DFT results

| formula | case | theory | remark | activation barrier relative to the adsorbed reactants [eV] | barrier height relative to the separated reactants [eV] | backward barrier [eV] |
|---|---|---|---|---|---|---|
| α-quartz SiO2(10-10) with 7.6 vicinal silanols per nm² | etch step (*O)3Si(OH) + HCl(g) → (*O)2SiCl(OH) + *OH (HCl breaking the Si-O back bond), 1.31 nm² cell | r2SCAN+rVV10 | this method missed its lab check on barriers | 2.11 | 1.70 | 0.71 |